| Crystal | Symmetry | Theory | Calculated band gap [eV] | expt. |
|---|---|---|---|---|
| B20 iron monosilicide | - | r2SCAN meta-GGA | 0.0 | band gap 0.06 eV (ε, B20) |
| Zn3MnS4 | I-42m | r2SCAN+U | 2.6 | - |
| barium yttrium oxide | No. 62 | DD-RSH-CAM with spin-orbit coupling | 6.2 | - |
| ordered Mg0.25Cd0.5Zn0.25Se | No. 82 | r2SCAN meta-GGA | 1.7 | - |
| InSiSe3 | No. 162 | r2SCAN+rVV10 | 1.2 | - |
| RaCa3Ti4O12 | No. 123 | r2SCANh | 3.0 | - |
| BaSnS3 | No. 62 | HSE06+D3 | 1.7 | - |
| Lu2WO6 | No. 136 | HSE06 hybrid DFT | 4.2 | - |